First-principles data

compound	space group	case	method	result
cubic CO	F-43m	-	optPBE-vdW	mean density of states in a window of roughly ±0.2 eV centred on E_F 0.261 states/eV per atom; mean magnitude of the group velocity on the Fermi surface 3.746 10⁵ m/s; total energy with respect to the P213 structure 2583 meV per atom
CsHgZnSe2	Cmme	-	vdW-DF3-opt1	mean density of states in a window of roughly ±0.2 eV centred on E_F 0.655 states/eV per atom
tetragonal Mo4Ru5Al	P4/mmm	[100]–[001] shear strain: +2.25%	DFT-PBEsol	mean density of states in a window of roughly ±0.2 eV centred on E_F 0.948 states/eV per atom; strain energy E_s 3.500 meV per atom; σ_shear 3.544 GPa
MnFeCo2Ni4	Pmm2	-	DFT-PBEsol	mean density of states in a window of roughly ±0.2 eV centred on E_F 1.006 states/eV per atom; degree of spin polarisation around E_F -9.03 %; maximum local spin moment 3.005 μB
tetragonal TiRhAgAl	I-4m2	-	DFT-PBEsol	mean density of states in a window of roughly ±0.2 eV centred on E_F 0.835 states/eV per atom; mean magnitude of the group velocity on the Fermi surface 2.520 10⁵ m/s
RuNiAg2Al6	Amm2	-	HISS	mean density of states in a window of roughly ±0.2 eV centred on E_F 0.259 states/eV per atom
orthorhombic TiSe	Pnma	-	GAM	mean density of states in a window of roughly ±0.2 eV centred on E_F 0.525 states/eV per atom
cubic Lu2RuIr	Fm-3m	with the lattice vectors of Sc2RuIr	hybrid DFT (HSE06)	mean density of states in a window of roughly ±0.2 eV centred on E_F 0.306 states/eV per atom; mean magnitude of the group velocity on the Fermi surface 10.27 10⁵ m/s; Voigt–Reuss–Hill shear modulus 108.8 GPa; modulus of elasticity (Hill average) 284.1 GPa; elastic stiffness c11 387.0 GPa; elastic stiffness c12 172.8 GPa